Computed values

## In2AsSb in I-42d
r2SCAN results
formation energy: -0.31 eV atom⁻¹

## K2PtCl6-type potassium hexahydridosilicate
LDA results
B_0: 26 GPa

## HfCu2P2 in P-3m1
PBEsol results
formation energy: -0.67 eV atom⁻¹

## calcium disulfide (CaS2) in I4/mcm
PET-OMAD-S (machine-learned potential) results
mean atomic volume: 20.1 Å³ per atom

## ErHBr2 in P63/mmc
rVV10 results
total magnetic moment per atom: 0.73 μB per atom

## AlSrNaF6 in P312
PBEsol results
polycrystalline shear modulus in the Voigt-Reuss-Hill approximation: 28.08 GPa
E_VRH: 72.96 GPa
elastic stiffness c11: 100.7 GPa
elastic stiffness c12: 48.81 GPa
elastic stiffness c13: 43.85 GPa
elastic stiffness c33: 76.85 GPa

## Zn2ScY in P4/mmm
PBEsol results
B_0: 74 GPa

## CrPb2SbO6 in C2/m
r2SCAN results
formation energy: -1.64 eV atom⁻¹

## ZrPtCu2 in P4/mmm
OFR2 results
density of states N(E) averaged over approximately E_F ± 0.2 eV: 1.085 states/eV per atom

## barium zincate (BaZnO2) in P3121, ε_[0001] = -1.2%, uniaxial
MACE-MPA-0+D3(BJ) (machine-learned potential) results
elastic strain energy: 0.629 meV/atom
σ (uniaxial, tension positive): -0.980 GPa

## BiZr2NaTe2 in R-3m
PBEsol results
formation energy: -0.70 eV atom⁻¹

## bismuth ferrite (BiFeO3) in R-3c
vdW-DF2 results
remark: doubtful
formation energy: -1.39 eV atom⁻¹